Computed values

1. pristine (100) surface of TiN, reaction C6H5S* + H2 → PhSH + H* at a full inhibitor layer of benzenethiol (bound by PhSH → C6H5S* + ½ H2; 2.8 per nm²), cell footprint 1.78 nm²: optB88-vdW//r2SCAN+rVV10 (remark: r2SCAN+rVV10 missed its lab check on layers' densities and losses) reaction barrier from the adsorbed state 1.01 eV, ΔETS (vs. separated reactants) 0.85 eV, ΔEr for forming the adsorbed products from the non-interacting reactants 0.73 eV